Calculated properties

Crystal & Symmetry & System & Functional & Remark & Result \\
\hline
HfZrCN & P4/mmm & - & r²SCAN & - & E_f -1.61 eV per atom \\
AlB2-type NbB2 & - & - & MACE-MPA-0 (machine-learned potential) & without LO-TO splitting & maximum zone-center phonon frequency (no LO-TO splitting) 758 cm⁻¹ \\
Ag2RhO2F & P-3m1 & - & PBEsol & - & lowest zone-centre optic mode frequency (negative when imaginary) -52.09 cm⁻¹ \\
rubidium indium oxide RbInO2 & R-3m & - & PBEsol+D3 & doubtful & hole effective mass (harmonic mean over directions) 1.276 m_0 \\
In4AlAs4Sb & R3m & - & PET-MAD-S 1.6 (machine-learned potential) & - & atomic volume 28.5 Å3/atom \\
cesium gold chloride Cs2AuCl & Fm-3m & - & PET-OMat-S (machine-learned potential) & - & arithmetic mean of the Voigt and Reuss shear moduli 6.05 GPa; Hill Young's modulus EH 15.47 GPa; elastic tensor component C11 25.96 GPa; elastic tensor component C12 4.52 GPa; elastic tensor component C44 4.04 GPa; Hill-averaged Poisson ratio 0.279 \\
Ta-Zn-Ga-Al compound TaZnGaAl & I-4m2 & - & r²SCAN & - & electronic density of states near the Fermi level (within about 0.2 eV) 0.309 states/eV per atom; Fermi velocity averaged over the Fermi surface 6.074 10⁵ m/s; ħω_p (directional average) 4.672 eV; in-plane Drude plasma frequency 4.620 eV; ħω_p,c 4.775 eV; orientation-averaged ρλ product 15.30 10⁻¹⁶ Ω m² \\
barium silver aluminum silicide BaAgAl2Si & Imm2 & on the lattice of BaMgAl2Si & PBEsol & - & λep 0.356; mean free path le of conduction electrons at 300 K 8.364 nm \\